First-principles data

formula & symmetry & functional & E$_{f}$ [eV atom⁻¹] \\
\hline
Cs$_{2}$Ag$_{2}$ZrTe$_{4}$ & C222, orthorhombic & DFT-PBE & -0.81 \\
KGaGeS$_{4}$ & C2, monoclinic & r2SCAN+rVV10 & -0.86 \\